Calculated properties

the decomposition of surface-bound CH3OH to surface-bound CH3O and H on Mo(321) with 10.8 coadsorbed F atoms per nm² (A = 1.11 nm²) was studied in harmonic transition-state theory on r2SCAN+rVV10//rev-vdW-DF2 (remark: the same calculation in rev-vdW-DF2 missed its lab check on clean surfaces' barriers; any barrier to entering the layer is left out), where its log10 of the unblocked reaction probability per gas-surface encounter at 300 °C (no blocking by the layer) equals -1.6.

The band of the bend of CH bonded to two C and Ru (mixed with the C-C stretch of CH bonded to two C and Ru; the highest in wavenumber of 5 such; 2 modes per cell) at the reacting site before the step O-Ru(C5H5)* + H2O → O-Ru(OH)* + CpH (earlier: RuCp2 binds at O-H and loses Cp as CpH) on (101)-oriented alpha-cristobalite SiO2 with 4.9 Q3 Si-OH surface sites per nm² (simulation cell of 1.6 nm²) was studied in rev-vdW-DF2 (remark: such values missed their lab check in r2SCAN+rVV10), where its intensity-weighted harmonic frequency ΣI_iω_i/ΣI_i equals 1378 cm⁻¹.

Vacancy-mediated Ag diffusion in hexagonal NbN (space group P-6m2, no. 187) (substitutional on the Nb site, paired with a Nb vacancy, chemical potentials limited by the elemental phases or spontaneous vacancy formation, competing compounds neglected) was studied in RPBE on r2SCAN geometries (remark: the same calculation in r2SCAN missed its lab check; diffusion in real samples may be far faster), where its activation energy for diffusion including vacancy formation in the niobium-rich limit equals 5.19 eV and its activation energy for diffusion including vacancy formation in the nitrogen-rich limit equals 3.28 eV.

A surface Cu atom (bonded to 9 Cu, and to N of the adsorbate; 0.1 Å above the adsorbate-free surface's top heavy atom; one of 3 alike) beside the adsorbed product of the step NMe2* → NMe* + CH3* (earlier: NMe2 is adsorbed alone) on adsorbate-free Cu (111) facet (at a coverage of 1.14/nm²) was studied in r2SCAN on r2SCAN+rVV10 geometries (remark: the product may have lower forms), where its Bader effective charge of copper in the ground state equals 0.20 e and its QTAIM charge of Cu in the presence of the core hole, including the hole's charge equals 0.68 e.